According to DD-PBE0 on HSE06 geometries, a carbon-on-silicon antisite defect complexed with an oxygen atom occupying a carbon lattice site (C$_{\mathrm{Si}}$–O$_{\mathrm{C}}$) in 4H-silicon carbide (4H polytype, charge +1, spin 1/2, on the hexagonal site of C and the quasi-cubic site of Si, about Cs symmetry, nucleus: C with 3 C at 1.56 to 1.57 Å, part of the defect and with the most spin) has an isotropic ¹³C hyperfine coupling a of 91.8 MHz, an axial ¹³C hyperfine coupling b (A∥ = a + 2b) of 58.8 MHz and a net spin on the atom (in its Voronoi cell) of 0.552 electrons. At the DD-PBE0 on HSE06 geometries level, Zn on C's site in C (Fd-3m) (charge +1, spin 3/2, about Td symmetry, nucleus: C with 3 C at 1.50 Å and 1 Zn at 1.82 Å, with the most spin, mean of 4 alike) shows an isotropic ¹³C hyperfine coupling a of 15.3 MHz, an axial ¹³C hyperfine coupling b (A∥ = a + 2b) of 15.3 MHz and a net spin on the atom (in its Voronoi cell) of 0.377 electrons.